First-principles data

NbP4O12 in C2/c, at 600 K | r2SCAN | percentage contribution of four-phonon processes to the scattering of heat-carrying phonons: 16 | coherences' conductivity κ_C as a percentage of total lattice thermal conductivity: 38
Ge/Sn₀.₁₂₅Ge₀.₈₇₅ interface, coherently strained to (001)-oriented Ge | HSE06 + SOC (remark: the electron barrier from the first layer into the second missed its lab check) | conduction band offset of Sn0.125Ge0.875 with respect to Ge: -0.029 eV | valence band offset of Ge with respect to Sn0.125Ge0.875: -0.225 eV | computed band gap of Sn0.125Ge0.875: 0.461 eV
hcp Dy in P6₃/mmc, #194 | PBE0 (remark: 4f moments left out) | net magnetization: 0.69 μB per atom; vs expt.: saturation moment per atom 10 μB (hcp, 0 K)
LiAuSn in P63/mmc, 197Au Mössbauer spectrum | r2SCAN | Au quadrupole splitting: 2.06 mm/s | V_zz at the Au nucleus: 19.4 ×10²¹ V/m² | EFG asymmetry (Au): 0.00
MoNiPt6 in C2/m | r2SCAN | EFG asymmetry (Ni): 0.43
CaLaIrGa in Amm2, #38 | r2SCAN | V_zz at the Ir nucleus: -28.4 ×10²¹ V/m² | EFG asymmetry (Ir): 0.65 | unsigned quadrupole coupling constant (QCC) of Ir: 560 MHz | highest ν_NQR(Ir): 299 MHz
KScCrBr₆ in C2/c, #15 | r²SCAN + SOC | m_orb(Cr) for M ∥ [1 0 0.63]: 0.003 Bohr magnetons
EuTiF6 in Fm-3m | r²SCAN+U | Curie point temperature: 8.9 K | molecular-field ordering temperature: 11 K | Curie–Weiss θ: 11 K | magnon energy bandwidth: 0.95 meV | spin-wave stiffness constant D: 5.7 meV Å²
YPtAu₂ in I4/mmm, #139 | r2SCAN | V_zz at the Pt nucleus: -24.3 ×10²¹ V/m² | EFG asymmetry (Pt): 0.00 | V_zz at the Au nucleus: -0.66 ×10²¹ V/m² | EFG asymmetry (Au): 0.00
SrSc₂S₄ in Pnma, #62, manganese on the scandium site, site 4c at 0.08 0.25 0.9, in the growth that favours it most | r²SCAN with HSE06 band edges | midgap formation energy: 0.44 eV
InAlSe₃ in Cmc2₁, #36 | r²SCAN+rVV10 | single-axis rms displacement u_rms (In, 298 K): 0.119 Å | single-axis rms displacement u_rms (Al, 298 K): 0.112 Å | single-axis rms displacement u_rms (Se, 298 K): 0.110 Å
Al₂AsP in P-4m2, #115 | r2SCAN | ordinary refractive index: 2.791 | n_c: 2.794